Computed values

compound, space group, system, theory, result
MgSnAs2, R3m, "germanium atom occupying an arsenic lattice site (Ge_{As}) (next to 3 Mg and 1 Sn), 1 in every 14 substituted", PET-OMAD-S (machine-learned potential), ΔE_sub 1.66 eV
GeSiO4, Cmmm, -, HSE06@PBE, calculated band gap 5.04 eV